We ran a calculation of effective masses (r2SCAN on HSE06+D3's structure, without spin-orbit coupling) on HfSe₂ (P3̄m1) and found that its energy separation between the VBM and the opposite-spin valence band edge is 0.00 eV.